DFT results

compound  symmetry  system  functional  remark  result
wurtzite AlN  P63mc  Ti on Al's site next to Zr on Al's site, charge -1, spin 1/2, about Cs symmetry, nucleus: Al with 4 N at 1.80 to 1.91 Å, 3.19 Å from the atom with the most spin, mean of 2 alike  HSE06  the ground state is unsure; the isotropic part lacks core polarization  isotropic ²⁷Al hyperfine coupling a 22.7 MHz; axial ²⁷Al hyperfine coupling b (A∥ = a + 2b) 1.44 MHz
an extra F atom in amorphous Cu50Ta50  -  in one cell, at the highest saddle of the easiest endless path, with nearby atoms Cu 2.05, Ta 2.06, Cu 2.38 Å away  r2SCAN  a learned potential made the glass  Bader charge of F -0.80 e; rough partial volume of F 13.2 Å³; largest displacement of a host atom (one of Cu) 1.16 Å
β-Si₃N₄(0001) slab with 6.0 NH₂ and 6.0 NH surface sites per nm²  -  reaction N-H* + Al(NMe2)3 → N-Al(NMe2)2* + HNMe2 (first ligand exchange), A_cell = 1.50 nm²  HSE06-D3(BJ)//r²SCAN+rVV10 with a ωB97M-V cluster correction  not checked against measurements  adsorption energy before reaction (negative if bound) -1.45 eV; reaction energy (from the separated reactants to the separated products) -0.41 eV; reaction energy (from the separated reactants to the adsorbed products, before desorption) -1.97 eV; desorption energy of the gaseous product 1.56 eV
a-In–Ga–Zn–O with cation ratio In:Ga:Zn = 2:1:1  -  Ga atom (bonded to 5 O; to 4 O without the defect; 3.22 Å from the defect) at an O vacancy (charge +2; the missing O was bonded to 1 In, 2 Ga and 1 Zn; nearest metals In at 1.9 Å, Ga at 2.2 Å, Zn at 2.2 Å, Ga at 2.3 Å and Zn at 2.9 Å)  HSE06 on r²SCAN geometries  such values missed their lab check; a learned potential made the glass  quadrupole coupling C_Q of ⁷¹Ga -15.9 MHz
A-type La₂O₃  -  F-for-O substitution, 6-fold La-coordinated O site, mean distance 2.73 Å, total magnetic moment 1 μB for q = 0 and 0 μB for q = -1, metastable configuration for q = -1  HSE06  the host also self-traps holes; such values missed their lab check  emission width at 0 K (hole capture at charge -1) 0.42 eV
SnF₄ in its bulk form  I4/mmm  etch reaction SnF4(s) + THF(g) → SnF4(THF)(g)  HSE06-D3(BJ)//r²SCAN+rVV10  only r2SCAN+rVV10 has a lab check's verdict  overall reaction energy per atom removed 0.74 eV
InP  No. 216  periodically ordered alloy containing 1 Cd_In per 8 In lattice sites, electrically neutral F4̄3m cell of In₇CdP₈, tensile test along [111], fully relaxed apart from the imposed strain  RPBE  -  true tensile stress (at 15% tensile strain) 9.27 GPa; true tensile stress (at 17.5% tensile strain) 9.08 GPa
amorphous LaAlO3  -  reaction Al-O + NH3 → Al-NH2 + H-O of one molecule with one Al-O bond, at one 1.78 Å bond picked for a low transition state and for a low product, with the attacked Al bonded to 4 O, and the leaving O to 3 Al and 1 La at angles of 91°, 92° and 175° to the bond  r²SCAN+rVV10  barely checked against measurements; a learned potential made the glass; other bonds change too; probably about 0.2 eV too low, to judge by coupled cluster on molecules; the search is unsure in glasses with a metal  transition-state energy (relative to the free gas and the empty glass) -0.03 eV; activation barrier (from the molecule's lowest state beside the bond) 0.88 eV
Si0.5Ge0.5(100)-(2×1), with one H on each dimer atom  -  etch step (*Ge)(*Si)(*SiH)GeH + HCl(g) → (*Si)(*SiH)GeHCl + *GeH (HCl breaking the Ge-Ge back bond), at the Ge that starts bonded to H at 1.54, Si at 2.40, Si at 2.46 and Ge at 2.44 Å, whose 2.44 Å bond breaks, 1.22 nm² cell  r²SCAN+rVV10  its k-points omit Γ, so the gap may be too wide; one random arrangement of the alloy  calculated gap of the thin slab with its surface states (before the step) 1.68 eV; calculated gap of the thin slab with its surface states (after the step, with any gaseous product gone) 1.77 eV
bare W(110) surface  -  ordered monolayer of the carboxylic acid C7H5F9O2 (R-COOH → RCOO* + ½ H2, R = 1H,1H,2H,2H-perfluorohexyl), areal density 2.36 nm⁻², 1-molecule supercell  optB88-vdW on rev-vdW-DF2 geometries  not checked against measurements; a carboxylate has bent over, and binds through its carbon too  reaction energy per molecule (from the uncoated surface and the gas, negative if favourable) -2.97 eV
SiH3(NMe2) adsorbed on Si(111), with one F on each top Si atom  -  undissociated, 0.87 molecules/nm²  r²SCAN+rVV10  not checked against measurements; an idealized termination  adsorption energy (negative if bound) -0.43 eV
amorphous InGaZnO4 with 6.9 OH per nm²  -  band of the bend of OH bonded to Ga and In (the highest in wavenumber of 3 such; one mode per cell) at the reacting site after the step O-H* + AlMe3 → O-AlMe2* + CH4, 1.2 nm² cell  PBEsol  such values missed their lab check in r2SCAN+rVV10; one small patch, and a learned potential made the glass; the product may have lower forms  harmonic wavenumber 1040 cm-1
Ge(100)-2×1 surface saturated with H–Ge–Ge–OH dimers, all oriented the same way within a row  -  surface O atom (bonded to Ge, and to Al of the adsorbate; level with the adsorbate-free surface's top heavy atom) beside the adsorbed product of the step O-H* + AlMe3 → O-AlMe2* + CH4, adsorbed at a surface density of 0.78 × 10¹⁴ per cm²  r²SCAN on r²SCAN+rVV10 geometries  the product may have lower forms  Bader charge of O (ground state) -1.41 e; Bader charge of O (with the core hole, counting its charge) -0.83 e
4H-SiC  No. 186  Hg-for-Si substitution, 4H polytype, charge 0, spin 1, on the hexagonal site of Si, about Cs symmetry, nucleus: C with 4 Si at 1.88 to 1.89 Å, 2.88 Å from the atom with the most spin, mean of 2 alike  HSE06  -  isotropic ¹³C hyperfine coupling a 7.34 MHz; axial ¹³C hyperfine coupling b (A∥ = a + 2b) 2.50 MHz; net spin on the atom (in its Voronoi cell) 0.045 electrons; net s spin on the atom (in its PAW sphere) 0.003 electrons; net p spin on the atom (in its PAW sphere) 0.026 electrons
O vacancy with added NH near the interface of Al2O3 on Al0.25Ga0.75N(0001)  -  0.8 Å inside the a-Al₂O₃ layer, measured from interface 1 with the Ga-face (0001) of Al₀.₂₅Ga₀.₇₅N  HSE06  one site in one model; this method missed its lab check  isotropic N-14 hyperfine coupling of the atom with the most spin (charge state +1) 22.7 MHz
the third intermediate in the aqueous cleavage of the Si-N bond of Si(NH2)2F-N(SiH3)2 (a cluster model of silicon nitride) by H2PO4⁻  -  3 further explicit waters, etchant at 1 mol/L, associative path; at this point: adduct  B3LYP-D4/C-PCM  -  Si-N distance (bond to the leaving group) 1.831 Å